formula & symmetry & method & remark & bulk modulus [GPa] \\
\hline
KCP & Cc & HISS+SOC & - & 7 \\
Hf2Sn & I4/mmm & GGA-PBEsol & - & 123 \\
YInSc$_2$N$_4$ & Cmmm & r²SCAN & - & 192 \\
InAu2Bi & Pm & r²SCAN & doubtful: it relaxed to a cell whose proportions differ from the given one's by over 8% & 80 \\
PdSbSe & Pmn21 & GGA-PBEsol & - & 100 \\
BiCdSbF$_8$ & Cm & HSE06+D3(BJ) & - & 39 \\
CuMoVTi & F-43m & GGA-PBEsol & - & 189 \\
CrRb$_2$H$_5$ & P4/mmm & PET-OMat-S (machine-learned potential) & not the ground state & 19 \\
ScTiSnN & P63mc & MACE-MPA-0 (machine-learned potential) & - & 108 \\
Ge$_5$Sb$_3$ & Pm-3m & AM05 & - & 71 \\
GaAlY$_6$CN & F-43m & HSE & - & 90 \\
Au$_3$PdPt$_8$ & C2/m & EAM (force field) & - & 228 \\
Al$_2$S$_2$Te & I4$_1$md & PET-MAD-S 1.6 (machine-learned potential) & - & 32 \\
NiTiZr$_2$ & P4/mmm & r²SCAN & - & 120 \\
Cd$_4$HgSeTe$_4$ & R3m & PET-OMAD-S+D3(BJ) (machine-learned potential) & - & 47 \\
Tl$_2$MgSiSe$_4$ & I-42m & GGA-PBEsol & - & 31 \\
Rb2ZnO2 & I4/mmm & GGA-PBEsol & - & 29 \\
LaGeAl$_3$ & I4mm & HSE & - & 76 \\
SrZn2Bi2 & P-3m1 & HSE12s & - & 40 \\
CuPtHfSi$_2$ & I-4m2 & GGA-PBEsol & - & 185 \\
Au$_4$Zn$_3$Ca & P4/mmm & PET-MAD-S 1.6 (machine-learned potential) & - & 88 \\
BaMgCu2 & R3m & SevenNet-l3i5 (machine-learned potential) & - & 37 \\
NbSi4C5 & P3m1 & PET-OMat-S (machine-learned potential) & - & 197 \\
SnCa$_6$O$_8$ & Fm-3m & rigid-ion Morse (force field) & - & 104 \\